We ran r²SCAN+rVV10 on Cs2BrF (P4/nmm) and found that its energy above the convex hull is 46 meV atom⁻¹, its cohesive energy per atom is 3.42 eV per atom and its density is 4.06 g cm⁻³.